cubic SrSi2 / PET-OMAD-S (machine-learned potential) / bulk modulus 58 GPa; vs observed: bulk modulus = 50.3 GPa (SrSi2 type)
ordered Sc0.5In0.5N (P4/mmm, no. 123) / DFT (LDA) / bulk modulus 209 GPa
scandium aluminum gallium nitride (ScAlGa2N4) (Pm, no. 6) / PET-OMat-S+D3(BJ) (machine-learned potential) / bulk modulus 169 GPa
HfZrSnS6 (P3m1) / PET-OMat-S+D3(BJ) (machine-learned potential) / bulk modulus 41 GPa
ordered Cd0.5Mg0.5Te (P3m1, no. 156) / PET-OMAD-S (machine-learned potential) / bulk modulus 37 GPa
GaAl2B3As6 (P3m1) / DFT-PBEsol / bulk modulus 91 GPa
ordered AlP0.5As0.5 (Ima2, no. 46) / SevenNet-l3i5 (machine-learned potential) / bulk modulus 78 GPa
wurtzite Si0.5Ge0.5 / optB88-vdW / bulk modulus 71 GPa